First-principles data

a fit to the RPA's screening (on r2SCAN's bands) gives Cu$_{2}$MgSnTe$_{4}$ (I$\bar{4}$, No. 82) a screening wavenumber of 1.13 Å⁻¹.

DFT (r2SCAN) gives Sr$_{4}$HgAs$_{2}$S$_{2}$ (I4/mmm, No. 139) an enthalpy of formation of -1.64 eV atom⁻¹.

DFT-PBEsol predicts that a (110)-oriented NbInAl$_{2}$ surface (I4/mmm, No. 139) has an electron work function of 4.10 eV.

DFT (r2SCAN) predicts that interstitial H in CsCo$_{2}$Al$_{9}$ (P6/mmm, No. 191) has an interstitial hydrogen binding energy of 0.37 eV, an effective volume of one added hydrogen atom of 3.2 Å^3 and a total magnetic moment of the cell with one extra H atom relative to the pristine cell of 0.00 μB.

RPBE predicts that a (010)-oriented La$_{2}$Ni$_{2}$Se surface (Cmmm, No. 65) has a nitrogen adsorption energy calculated with the RPBE functional of -0.74 eV.

DFT (r2SCAN) gives PbHf(BO$_{3}$)$_{2}$ (R$\bar{3}$, No. 148) a high-frequency dielectric constant ε$_{∞}$ (r2SCAN) of 3.86.

hybrid DFT (HSE06) predicts that W2Te3Se (Cmce) has a calculated lowest direct bandgap of 1.30 eV and a calculated SOC-corrected band gap of 1.00 eV.

DFT (r2SCAN) predicts that a neutral Mg vacancy in Mg$_{2}$RuSi$_{2}$ (C2/m, No. 12) (Mg-rich) has a defect formation enthalpy ΔH$_{f}$ of 1.84 eV.